Computed values

Task: estimate the MACE-MPA-0+D3(BJ) (machine-learned potential) result for CsLiTaNbO6 (R3m, No. 160).
Answer: lowest optical phonon at the zone centre (negative if imaginary) 72.39 cm⁻¹